Computed values

Compound; Symmetry; Case; lab value; Theory; Remark; Result
diamond (carbon); -; -; bulk modulus 442 GPa (cubic, 298 K); PBEsol; -; K_0 450 GPa
cubic GeNiSi (110); F-43m; 5.9 Å slab; -; LDA; doubtful: it includes the strain energy of another functional's geometry; γ_surf 1.3 J m⁻²
zinc-blende InAs; F-43m; -; bulk modulus 57.9 GPa (zincblende); PBE+D3(BJ); -; K_0 54 GPa
BaCu; P63/mmc; (10-10) surface, 11.6 Å film; -; PBE; -; D(E) averaged from about 0.2 eV below to about 0.2 eV above E_F 0.786 states/eV per atom